Calculated properties

With DFT (r2SCAN), we obtain for AgInGeS4 in Pnma a mean atomic volume of 22.2 Å3/atom. With DFT (r2SCAN), we obtain for Hf3IrPtCuInSnSb in P3m1 a mean atomic volume of 20.6 Å3/atom. Calculations on CaO2 in Pnnm with r2SCAN+rVV10 yield a mean atomic volume of 12.0 Å3/atom. Calculations on rhombohedral InAsP$_{6}$ in R3m with r2SCAN+rVV10 yield a mean atomic volume of 19.2 Å3/atom. With r2SCAN+rVV10, we obtain for monoclinic Re$_{17}$OsGeAs$_{41}$ in Cm a mean atomic volume of 16.8 Å3/atom. With DFT (r2SCAN), we obtain for V3Mn4Al in Im-3m a mean atomic volume of 13.5 Å3/atom. Calculations on trigonal Sr$_{2}$YS$_{3}$ in P-3m1 with r2SCAN+rVV10 yield a mean atomic volume of 24.6 Å3/atom. Calculations on hexagonal BaHf$_{12}$P$_{15}$ in P-62m with DFT (r2SCAN) yield a mean atomic volume of 21.5 Å3/atom.